{"compound": "PdSO3", "space_group": "P21/m", "method": "vdW-DF3-opt2", "E_form [eV per atom]": -0.93}